| formula | space group | theory | result |
|---|---|---|---|
| V2Cr2C3 | No. 12 | r²SCAN | interband ε_2 at 0.5 eV 94; interband ε_2 at 0.75 eV 40; interband ε_2 at 1 eV 46; interband ε_2 at 1.25 eV 32; interband ε_2 at 1.5 eV 25; interband ε_2 at 2 eV 21 |
| Al11S16 | No. 115 | r²SCAN | interband ε_2 at 0.5 eV 3.6; interband ε_2 at 0.75 eV 2.7; interband ε_2 at 1 eV 0.56; interband ε_2 at 1.25 eV 0.29; interband ε_2 at 1.5 eV 0.34; interband ε_2 at 2 eV 0.10 |
| Ag2Au3F6 | No. 167 | r²SCAN | interband ε_2 at 3 eV 2.2; interband ε_2 at 5 eV 3.4 |
| ZrCuZn11 | No. 12 | r²SCAN | interband ε_2 at 0.5 eV 73; interband ε_2 at 0.75 eV 53; interband ε_2 at 1 eV 39; interband ε_2 at 1.25 eV 28; interband ε_2 at 1.5 eV 25; interband ε_2 at 2 eV 22 |
| HfTiN | No. 65 | r²SCAN | interband ε_2 at 3 eV 12; interband ε_2 at 5 eV 6.7 |
| Cs3AgPb2Br9 | No. 164 | r²SCAN+rVV10 | interband ε_2 at 0.5 eV 1.9; interband ε_2 at 0.75 eV 2.9; interband ε_2 at 1 eV 4.8; interband ε_2 at 1.25 eV 1.7; interband ε_2 at 1.5 eV 0.78; interband ε_2 at 2 eV 0.49 |
| CaPd | No. 62 | r²SCAN | interband ε_2 at 0.5 eV 53; interband ε_2 at 0.75 eV 53; interband ε_2 at 1 eV 38; interband ε_2 at 1.25 eV 28; interband ε_2 at 1.5 eV 20; interband ε_2 at 2 eV 11 |
| Sc2TiNiIr2Al3 | No. 38 | r²SCAN | interband ε_2 at 3 eV 15; interband ε_2 at 5 eV 10 |
| ordered Sc3SiTe0.5Se1.5 | No. 12 | r²SCAN | interband ε_2 at 0.5 eV 6.2; interband ε_2 at 0.75 eV 12; interband ε_2 at 1 eV 10; interband ε_2 at 1.25 eV 12; interband ε_2 at 1.5 eV 13; interband ε_2 at 2 eV 11 |
| SrPdAgSb2 | I-4m2 | r²SCAN+rVV10 | interband ε_2 at 3 eV 11; interband ε_2 at 5 eV 6.8 |
| Cu3SF2 | Imm2 | r²SCAN | interband ε_2 at 0.5 eV 0.13; interband ε_2 at 0.75 eV 2.6; interband ε_2 at 1 eV 5.5; interband ε_2 at 1.25 eV 6.9; interband ε_2 at 1.5 eV 3.6; interband ε_2 at 2 eV 3.3 |
| CaYPd5P2 | No. 123 | r²SCAN | interband ε_2 at 0.5 eV 29; interband ε_2 at 0.75 eV 43; interband ε_2 at 1 eV 39; interband ε_2 at 1.25 eV 35; interband ε_2 at 1.5 eV 32; interband ε_2 at 2 eV 22 |
| La2NiAu3 | No. 25 | r²SCAN | interband ε_2 at 3 eV 9.2; interband ε_2 at 5 eV 6.5 |
| Sc2NiAg | No. 225 | r²SCAN | interband ε_2 at 3 eV 8.3; interband ε_2 at 5 eV 7.2 |
| PdCu2Au2Zn2 | No. 12 | r²SCAN | interband ε_2 at 0.5 eV 69; interband ε_2 at 0.75 eV 33; interband ε_2 at 1 eV 18; interband ε_2 at 1.25 eV 15; interband ε_2 at 1.5 eV 13; interband ε_2 at 2 eV 7.8 |
| MgPt5Zn2 | No. 139 | r²SCAN | interband ε_2 at 0.5 eV 129; interband ε_2 at 0.75 eV 65; interband ε_2 at 1 eV 37; interband ε_2 at 1.25 eV 33; interband ε_2 at 1.5 eV 34; interband ε_2 at 2 eV 30 |
| La5Sn3I | P63/mcm | r²SCAN | interband ε_2 at 3 eV 10; interband ε_2 at 5 eV 7.5 |
| Ba3MgGa4 | No. 59 | r²SCAN | interband ε_2 at 0.5 eV 20; interband ε_2 at 0.75 eV 20; interband ε_2 at 1 eV 26; interband ε_2 at 1.25 eV 27; interband ε_2 at 1.5 eV 25; interband ε_2 at 2 eV 21 |
| LaZn11 | No. 141 | r²SCAN | interband ε_2 at 3 eV 18; interband ε_2 at 5 eV 5.0 |
| Ag4AlSn | No. 123 | r²SCAN | interband ε_2 at 3 eV 9.2; interband ε_2 at 5 eV 3.3 |
| Fe2NbGa | No. 123 | r²SCAN | interband ε_2 at 3 eV 20; interband ε_2 at 5 eV 10 |
| Sr2ZnIn4Ga3 | No. 115 | r²SCAN | interband ε_2 at 0.5 eV 41; interband ε_2 at 0.75 eV 21; interband ε_2 at 1 eV 18; interband ε_2 at 1.25 eV 24; interband ε_2 at 1.5 eV 27; interband ε_2 at 2 eV 27 |
| Sc8RhPd2 | C2/m | r²SCAN | interband ε_2 at 0.5 eV 55; interband ε_2 at 0.75 eV 39; interband ε_2 at 1 eV 30; interband ε_2 at 1.25 eV 25; interband ε_2 at 1.5 eV 22; interband ε_2 at 2 eV 16 |
| Pd7InP2 | I4/mmm | r²SCAN | interband ε_2 at 0.5 eV 46; interband ε_2 at 0.75 eV 30; interband ε_2 at 1 eV 28; interband ε_2 at 1.25 eV 39; interband ε_2 at 1.5 eV 30; interband ε_2 at 2 eV 20 |
| Sc5GeO5 | C2/m | r²SCAN | interband ε_2 at 0.5 eV 6.7; interband ε_2 at 0.75 eV 2.8; interband ε_2 at 1 eV 1.6; interband ε_2 at 1.25 eV 2.8; interband ε_2 at 1.5 eV 2.8; interband ε_2 at 2 eV 2.7 |
| Ca2PtAl3 | No. 194 | r²SCAN | interband ε_2 at 0.5 eV 19; interband ε_2 at 0.75 eV 19; interband ε_2 at 1 eV 26; interband ε_2 at 1.25 eV 27; interband ε_2 at 1.5 eV 27; interband ε_2 at 2 eV 20 |
| TiCo3Ir2Al2 | No. 115 | r²SCAN | interband ε_2 at 3 eV 24; interband ε_2 at 5 eV 9.3 |
| Sr3Pt3Zn2 | No. 63 | r²SCAN | interband ε_2 at 0.5 eV 57; interband ε_2 at 0.75 eV 47; interband ε_2 at 1 eV 35; interband ε_2 at 1.25 eV 23; interband ε_2 at 1.5 eV 19; interband ε_2 at 2 eV 15 |
| Y2Zn15Ga2 | No. 166 | r²SCAN | interband ε_2 at 0.5 eV 60; interband ε_2 at 0.75 eV 54; interband ε_2 at 1 eV 51; interband ε_2 at 1.25 eV 42; interband ε_2 at 1.5 eV 34; interband ε_2 at 2 eV 36 |
| Y3Rh9Sn3As2 | P-62m | r²SCAN | interband ε_2 at 0.5 eV 50; interband ε_2 at 0.75 eV 33; interband ε_2 at 1 eV 33; interband ε_2 at 1.25 eV 30; interband ε_2 at 1.5 eV 24; interband ε_2 at 2 eV 18 |
| Zr3RhGa3Ge2 | No. 189 | r²SCAN | interband ε_2 at 3 eV 20; interband ε_2 at 5 eV 13 |
| CoRu | No. 51 | r²SCAN | interband ε_2 at 3 eV 24; interband ε_2 at 5 eV 7.0 |